Calculated properties

Q: What does HSE give for CsPN₂ (C2/c)?
A: The calculated minimum direct band gap is 4.71 eV.

Task: estimate the HSE result for NbSeSCl₂ (C2/m).
Answer: calculated minimum direct band gap 2.17 eV

Q: What does HSE give for HfSi₂O₆ (C2/c)?
A: The calculated minimum direct band gap is 7.52 eV.

Task: estimate the HSE result for In₃AsS₃ (R3m).
Answer: calculated minimum direct band gap 1.73 eV